{"compound": "a-In–Ga–Zn–O with cation ratio In:Ga:Zn = 10:1:1", "system": "O atom (bonded to 3 In and 1 Zn; 3.50 Å from the defect) at interstitial H (charge -1; as a hydroxyl; nearest metals In at 2.6 Å, In at 2.6 Å, In at 2.8 Å, In at 2.9 Å and Zn at 2.9 Å)", "method": "r2SCAN meta-GGA", "remark": "not checked against measurements; a learned potential made the glass; metals trap two of the electrons, and in HSE06 such forms are almost never as stable as charge +1; includes a lasting rearrangement of the glass; without the cell's charged background, about 0.2 eV higher per unit of positive charge; with the core hole its sign may differ", "initial-state O 1s binding-energy shift (relative to its element's mean in the defect-free film) [eV]": -0.44, "initial-state O 1s binding-energy shift (relative to the same atom without the defect) [eV]": 0.02}
{"compound": "amorphous InGaZnO4 (cooled at 3 K/ps)", "system": "O atom (neighbours Ga at 1.83 Å (which has 4 O), Ga at 1.84 Å (4 O), In at 2.33 Å (4 O); 3.62 Å from the defect) at an O vacancy (charge 0; the missing O was bonded to 1 In, 1 Ga and 1 Zn; nearest metals Zn at 1.5 Å, In at 1.6 Å, Ga at 2.6 Å, Ga at 3.3 Å and In at 3.7 Å)", "method": "r2SCAN meta-GGA", "remark": "not checked against measurements; a learned potential made the glass; with the core hole its sign may differ", "initial-state O 1s binding-energy shift (relative to its element's mean in the defect-free film) [eV]": 0.07, "initial-state O 1s binding-energy shift (relative to the same atom without the defect) [eV]": -0.43}
{"compound": "a-In–Ga–Zn–O with cation ratio In:Ga:Zn = 3:1:2", "system": "O atom (bonded to 2 In and 2 Zn; 3.25 Å from the defect) at an O vacancy (charge 0; the missing O was bonded to 3 In and 1 Ga; nearest metals In at 1.5 Å, Ga at 1.8 Å, In at 2.3 Å, In at 2.4 Å and Zn at 3.0 Å)", "method": "r2SCAN meta-GGA", "remark": "not checked against measurements; a learned potential made the glass; it may ionize in a larger cell; with the core hole its sign may differ", "initial-state O 1s binding-energy shift (relative to its element's mean in the defect-free film) [eV]": -0.43, "initial-state O 1s binding-energy shift (relative to the same atom without the defect) [eV]": 0.04}
{"compound": "amorphous In-Ga-Zn oxide (In:Ga:Zn = 3:1:1)", "system": "O atom (bonded to 2 In and 2 Zn; 3.05 Å from the defect) at interstitial H (charge +1; as a hydroxyl; nearest metals In at 2.4 Å, Zn at 2.5 Å, Zn at 2.6 Å, In at 2.6 Å and In at 2.6 Å)", "method": "r2SCAN meta-GGA", "remark": "not checked against measurements; a learned potential made the glass; without the cell's charged background, about 0.2 eV higher per unit of positive charge; with the core hole its sign may differ", "initial-state O 1s binding-energy shift (relative to its element's mean in the defect-free film) [eV]": 0.47, "initial-state O 1s binding-energy shift (relative to the same atom without the defect) [eV]": 0.02}
{"compound": "a-In–Ga–Zn–O with cation ratio In:Ga:Zn = 1:3:6", "system": "O atom (bonded to 1 In and 3 Zn; 2.11 Å from the defect) at an O vacancy (charge +2; the missing O was bonded to 1 In and 3 Zn; nearest metals Zn at 2.2 Å, Zn at 2.2 Å, Zn at 2.3 Å, In at 2.4 Å and Zn at 3.0 Å)", "method": "r2SCAN meta-GGA", "remark": "not checked against measurements; a learned potential made the glass; includes a lasting rearrangement of the glass; without the cell's charged background, about 0.2 eV higher per unit of positive charge; with the core hole its sign may differ", "initial-state O 1s binding-energy shift (relative to its element's mean in the defect-free film) [eV]": 0.21, "initial-state O 1s binding-energy shift (relative to the same atom without the defect) [eV]": 0.21}
{"compound": "amorphous ternary oxide containing gallium and zinc in a mole ratio of 1 to 5", "system": "O atom (bonded to 4 Zn; 3.41 Å from the defect) at an O vacancy holding one H (charge +1; as H on metal; the missing O was bonded to 1 Ga and 3 Zn; nearest metals Zn at 1.7 Å, Zn at 2.1 Å, Zn at 2.2 Å, Ga at 3.0 Å and Zn at 3.4 Å)", "method": "r2SCAN meta-GGA", "remark": "not checked against measurements; a learned potential made the glass; without the cell's charged background, about 0.2 eV higher per unit of positive charge; with the core hole its sign may differ", "initial-state O 1s binding-energy shift (relative to its element's mean in the defect-free film) [eV]": 0.24, "initial-state O 1s binding-energy shift (relative to the same atom without the defect) [eV]": 0.17}
{"compound": "amorphous ternary oxide containing indium and zinc in a mole ratio of 1 to 1", "system": "O atom (bonded to 3 In and 2 Zn; to 3 In and 1 Zn without the defect; 3.11 Å from the defect) at interstitial H (charge -1; as H on metal; nearest metals Zn at 1.7 Å, Zn at 1.7 Å, Zn at 2.1 Å, In at 3.4 Å and Zn at 3.5 Å)", "method": "r2SCAN meta-GGA", "remark": "not checked against measurements; a learned potential made the glass; usually not the lowest form at this charge; includes a lasting rearrangement of the glass; without the cell's charged background, about 0.2 eV higher per unit of positive charge; with the core hole its sign may differ", "initial-state O 1s binding-energy shift (relative to its element's mean in the defect-free film) [eV]": 0.10, "initial-state O 1s binding-energy shift (relative to the same atom without the defect) [eV]": 0.45}
{"compound": "amorphous In-Ga-Zn oxide (In:Ga:Zn = 1:1:4)", "system": "O atom (neighbours Zn at 1.92 Å (which has 4 O), Zn at 1.97 Å (4 O), Zn at 2.03 Å (3 O), Zn at 2.04 Å (4 O); 3.44 Å from the defect) at an O vacancy (charge 0; the missing O was bonded to 4 Zn; nearest metals Zn at 1.6 Å, Zn at 1.9 Å, Zn at 1.9 Å, Zn at 3.0 Å and In at 3.6 Å)", "method": "r2SCAN meta-GGA", "remark": "not checked against measurements; a learned potential made the glass; with the core hole its sign may differ", "initial-state O 1s binding-energy shift (relative to its element's mean in the defect-free film) [eV]": 0.29, "initial-state O 1s binding-energy shift (relative to the same atom without the defect) [eV]": 0.34}
{"compound": "amorphous ternary oxide containing gallium and zinc in a mole ratio of 1 to 2", "system": "O atom (bonded to 1 Ga and 3 Zn; 2.46 Å from the defect) at an O vacancy holding two H (charge +2; as one H on metal and a hydroxyl; the missing O was bonded to 2 Ga and 1 Zn; nearest metals Ga at 1.9 Å, Ga at 1.9 Å, Ga at 2.9 Å, Zn at 3.0 Å and Zn at 3.3 Å)", "method": "r2SCAN meta-GGA", "remark": "not checked against measurements; a learned potential made the glass; without the cell's charged background, about 0.2 eV higher per unit of positive charge; with the core hole its sign may differ", "initial-state O 1s binding-energy shift (relative to its element's mean in the defect-free film) [eV]": 0.62, "initial-state O 1s binding-energy shift (relative to the same atom without the defect) [eV]": 0.17}
{"compound": "a-In–Ga–Zn–O with cation ratio In:Ga:Zn = 5:1:6", "system": "O atom (bonded to 4 Zn; 3.88 Å from the defect) at interstitial H (charge +1; as a hydroxyl; nearest metals Zn at 2.4 Å, Ga at 2.5 Å, In at 2.7 Å, In at 2.7 Å and In at 3.0 Å)", "method": "r2SCAN meta-GGA", "remark": "not checked against measurements; a learned potential made the glass; includes a lasting rearrangement of the glass; without the cell's charged background, about 0.2 eV higher per unit of positive charge; with the core hole its sign may differ", "initial-state O 1s binding-energy shift (relative to its element's mean in the defect-free film) [eV]": 0.02, "initial-state O 1s binding-energy shift (relative to the same atom without the defect) [eV]": -0.07}
{"compound": "amorphous ternary oxide containing gallium and zinc in a mole ratio of 2 to 1", "system": "O atom (bonded to 2 Ga and 1 Zn; 2.94 Å from the defect) at an O vacancy (charge 0; the missing O was bonded to 2 Ga and 1 Zn; nearest metals Ga at 1.5 Å, Ga at 1.6 Å, Zn at 2.4 Å, Zn at 3.1 Å and Ga at 3.2 Å)", "method": "r2SCAN meta-GGA", "remark": "not checked against measurements; a learned potential made the glass; with the core hole its sign may differ", "initial-state O 1s binding-energy shift (relative to its element's mean in the defect-free film) [eV]": -0.11, "initial-state O 1s binding-energy shift (relative to the same atom without the defect) [eV]": 0.12}
{"compound": "amorphous ternary oxide containing indium and gallium in a mole ratio of 2 to 1", "system": "O atom (bonded to 4 In; 2.59 Å from the defect) at an O vacancy holding two H (charge 0; as two H on metals; the missing O was bonded to 4 In; nearest metals In at 2.2 Å, In at 2.2 Å, In at 2.3 Å, In at 2.4 Å and Ga at 3.7 Å)", "method": "r2SCAN meta-GGA", "remark": "not checked against measurements; a learned potential made the glass; with the core hole its sign may differ", "initial-state O 1s binding-energy shift (relative to its element's mean in the defect-free film) [eV]": -0.30, "initial-state O 1s binding-energy shift (relative to the same atom without the defect) [eV]": -0.03}
{"compound": "a-In–Ga–Zn–O with cation ratio In:Ga:Zn = 2:3:1", "system": "O atom (bonded to 1 In, 1 Ga and 1 Zn; 3.76 Å from the defect) at interstitial H (charge -1; as a hydroxyl; nearest metals Ga at 2.5 Å, In at 2.6 Å, In at 2.7 Å, In at 3.0 Å and In at 3.2 Å)", "method": "r2SCAN meta-GGA", "remark": "not checked against measurements; a learned potential made the glass; it may ionize in a larger cell; metals trap two of the electrons, and in HSE06 such forms are almost never as stable as charge +1; without the cell's charged background, about 0.2 eV higher per unit of positive charge; with the core hole its sign may differ", "initial-state O 1s binding-energy shift (relative to its element's mean in the defect-free film) [eV]": -0.27, "initial-state O 1s binding-energy shift (relative to the same atom without the defect) [eV]": -0.27}
{"compound": "amorphous In-Ga-Zn oxide (In:Ga:Zn = 2:1:1)", "system": "O atom (bonded to 3 In; 3.16 Å from the defect) at an O vacancy with one H 2.6 Å away (charge -1; as H on metal; the missing O was bonded to 2 In and 2 Zn; the metals nearest to the vacant site are Zn at 1.6 Å, In at 1.9 Å, In at 2.1 Å, Zn at 2.5 Å and Zn at 3.5 Å)", "method": "r2SCAN meta-GGA", "remark": "not checked against measurements; a learned potential made the glass; metals trap two of the electrons, and in HSE06 such forms are almost never as stable as charge +1; without the cell's charged background, about 0.2 eV higher per unit of positive charge; with the core hole its sign may differ", "initial-state O 1s binding-energy shift (relative to its element's mean in the defect-free film) [eV]": -0.43, "initial-state O 1s binding-energy shift (relative to the same atom without the defect) [eV]": 0.04}
{"compound": "amorphous In-Ga oxide (In:Ga = 1:1)", "system": "O atom (bonded to 2 In and 1 Ga; 3.46 Å from the defect) at an O vacancy with one H 3.2 Å away (charge -1; as H on metal; the missing O was bonded to 3 In and 1 Ga; the metals nearest to the vacant site are Ga at 1.7 Å, In at 1.8 Å, In at 2.5 Å, Ga at 3.6 Å and Ga at 3.7 Å)", "method": "r2SCAN meta-GGA", "remark": "not checked against measurements; a learned potential made the glass; metals trap two of the electrons, and in HSE06 such forms are almost never as stable as charge +1; without the cell's charged background, about 0.2 eV higher per unit of positive charge; with the core hole its sign may differ", "initial-state O 1s binding-energy shift (relative to its element's mean in the defect-free film) [eV]": -0.44, "initial-state O 1s binding-energy shift (relative to the same atom without the defect) [eV]": -0.28}
{"compound": "amorphous ternary oxide containing gallium and zinc in a mole ratio of 5 to 1", "system": "O atom (bonded to 3 Ga; to 3 Ga and 1 Zn without the defect; 2.86 Å from the defect) at an O vacancy holding one H (charge +1; as H on metal; the missing O was bonded to 3 Ga; nearest metals Ga at 1.8 Å, Ga at 1.8 Å, Ga at 2.0 Å, Zn at 2.9 Å and Ga at 3.0 Å)", "method": "r2SCAN meta-GGA", "remark": "not checked against measurements; a learned potential made the glass; without the cell's charged background, about 0.2 eV higher per unit of positive charge; with the core hole its sign may differ", "initial-state O 1s binding-energy shift (relative to its element's mean in the defect-free film) [eV]": 0.71, "initial-state O 1s binding-energy shift (relative to the same atom without the defect) [eV]": -0.02}
{"compound": "amorphous ternary oxide containing indium and gallium in a mole ratio of 1 to 2", "system": "O atom (of a hydroxyl; neighbours Ga at 1.96 Å (which has 5 O), In at 2.17 Å (4 O); H at 0.978 Å; 0.98 Å from the defect) at interstitial H (charge -1; as a hydroxyl; nearest metals Ga at 2.4 Å, In at 2.8 Å, Ga at 2.9 Å, Ga at 3.1 Å and Ga at 3.4 Å)", "method": "r2SCAN meta-GGA", "remark": "not checked against measurements; a learned potential made the glass; metals trap two of the electrons, and in HSE06 such forms are almost never as stable as charge +1; without the cell's charged background, about 0.2 eV higher per unit of positive charge; with the core hole its sign may differ", "initial-state O 1s binding-energy shift (relative to its element's mean in the defect-free film) [eV]": 0.33, "initial-state O 1s binding-energy shift (relative to the same atom without the defect) [eV]": 0.46}
{"compound": "a-In–Ga–Zn–O with cation ratio In:Ga:Zn = 1:1:2", "system": "O atom (bonded to 1 Ga and 2 Zn; 3.80 Å from the defect) at interstitial H (charge +1; as a hydroxyl; nearest metals In at 2.7 Å, In at 2.8 Å, Zn at 2.9 Å, Zn at 2.9 Å and Ga at 3.1 Å)", "method": "r2SCAN meta-GGA", "remark": "not checked against measurements; a learned potential made the glass; without the cell's charged background, about 0.2 eV higher per unit of positive charge; with the core hole its sign may differ", "initial-state O 1s binding-energy shift (relative to its element's mean in the defect-free film) [eV]": 0.44, "initial-state O 1s binding-energy shift (relative to the same atom without the defect) [eV]": -0.03}
{"compound": "amorphous ternary oxide containing gallium and zinc in a mole ratio of 1 to 1", "system": "O atom (bonded to 1 Ga and 3 Zn; 2.57 Å from the defect) at an O vacancy (charge 0; the missing O was bonded to 2 Ga and 2 Zn; nearest metals Ga at 1.2 Å, Ga at 1.6 Å, Zn at 2.4 Å, Zn at 2.4 Å and Zn at 3.4 Å)", "method": "r2SCAN meta-GGA", "remark": "not checked against measurements; a learned potential made the glass; with the core hole its sign may differ", "initial-state O 1s binding-energy shift (relative to its element's mean in the defect-free film) [eV]": 0.21, "initial-state O 1s binding-energy shift (relative to the same atom without the defect) [eV]": 0.08}
{"compound": "amorphous ternary oxide containing indium and gallium in a mole ratio of 1 to 5", "system": "O atom (bonded to 3 Ga; 2.43 Å from the defect) (the lower in shift of 2 such) at an O vacancy (charge +2; the missing O was bonded to 1 In and 2 Ga; nearest metals Ga at 2.2 Å, Ga at 2.4 Å, Ga at 2.8 Å, Ga at 2.8 Å and In at 2.9 Å)", "method": "r2SCAN meta-GGA", "remark": "not checked against measurements; a learned potential made the glass; without the cell's charged background, about 0.2 eV higher per unit of positive charge; with the core hole its sign may differ", "initial-state O 1s binding-energy shift (relative to its element's mean in the defect-free film) [eV]": 0.07, "initial-state O 1s binding-energy shift (relative to the same atom without the defect) [eV]": 0.63}
{"compound": "a-In–Ga–Zn–O with cation ratio In:Ga:Zn = 1:4:1", "system": "O atom (bonded to 3 Ga; 3.36 Å from the defect) at interstitial H (charge +1; as a hydroxyl; nearest metals Zn at 2.5 Å, Ga at 2.5 Å, Ga at 2.6 Å, Zn at 2.6 Å and Ga at 2.7 Å)", "method": "r2SCAN meta-GGA", "remark": "not checked against measurements; a learned potential made the glass; without the cell's charged background, about 0.2 eV higher per unit of positive charge; with the core hole its sign may differ", "initial-state O 1s binding-energy shift (relative to its element's mean in the defect-free film) [eV]": 0.52, "initial-state O 1s binding-energy shift (relative to the same atom without the defect) [eV]": 0.22}
{"compound": "amorphous In-Ga-Zn oxide (In:Ga:Zn = 2:1:2)", "system": "O atom (neighbours Ga at 1.91 Å (which has 3 O), Ga at 1.98 Å (5 O), Zn at 2.03 Å (4 O), In at 2.29 Å (6 O); 2.97 Å from the defect) at an O vacancy (charge 0; the missing O was bonded to 1 In, 1 Ga and 1 Zn; nearest metals Ga at 1.6 Å, In at 1.6 Å, Zn at 2.0 Å, In at 3.3 Å and Zn at 3.4 Å)", "method": "r2SCAN meta-GGA", "remark": "not checked against measurements; a learned potential made the glass; with the core hole its sign may differ", "initial-state O 1s binding-energy shift (relative to its element's mean in the defect-free film) [eV]": 0.43, "initial-state O 1s binding-energy shift (relative to the same atom without the defect) [eV]": -0.41}
{"compound": "amorphous ternary oxide containing indium and zinc in a mole ratio of 1 to 2", "system": "O atom (bonded to 1 In and 3 Zn; 2.56 Å from the defect) at an O vacancy with one H 3.9 Å away (charge -1; as H on metal; the missing O was bonded to 1 In and 3 Zn; the metals nearest to the vacant site are In at 1.7 Å, Zn at 1.8 Å, In at 2.4 Å, In at 2.5 Å and Zn at 3.2 Å)", "method": "r2SCAN meta-GGA", "remark": "not checked against measurements; a learned potential made the glass; it may ionize in a larger cell; metals trap two of the electrons, and in HSE06 such forms are almost never as stable as charge +1; includes a lasting rearrangement of the glass; without the cell's charged background, about 0.2 eV higher per unit of positive charge; with the core hole its sign may differ", "initial-state O 1s binding-energy shift (relative to its element's mean in the defect-free film) [eV]": 0.34, "initial-state O 1s binding-energy shift (relative to the same atom without the defect) [eV]": -0.32}
{"compound": "amorphous ternary oxide containing indium and zinc in a mole ratio of 1 to 5", "system": "O atom (bonded to 1 In and 3 Zn; 2.86 Å from the defect) at interstitial H (charge +1; as a hydroxyl; nearest metals Zn at 2.3 Å, Zn at 2.4 Å, In at 2.5 Å, In at 2.7 Å and Zn at 2.9 Å)", "method": "r2SCAN meta-GGA", "remark": "not checked against measurements; a learned potential made the glass; without the cell's charged background, about 0.2 eV higher per unit of positive charge; with the core hole its sign may differ", "initial-state O 1s binding-energy shift (relative to its element's mean in the defect-free film) [eV]": 0.02, "initial-state O 1s binding-energy shift (relative to the same atom without the defect) [eV]": 0.24}